DFT results

fluorinated α-Al2O3(0001), with 10.2 F per nm², ligand transfer F* + Zn(CH3)2 → CH3* + ZnF(CH3), which hands CH3 to a top Al atom (originally bonded to 2 O and 2 F), 1.37 nm² cell by r²SCAN+rVV10 (remark: the starting site has a lower form) -> carbon-aluminum distance in the transition-state geometry, for the bond that forms 1.99 Å, zinc-fluorine distance in the transition-state geometry, for the bond that forms 1.90 Å, r(Zn-C) at the TS, bond broken 2.52 Å, r(F-Al) at the TS, bond broken 1.79 Å, ν_imag of the transition state (lower bound) 28 cm⁻¹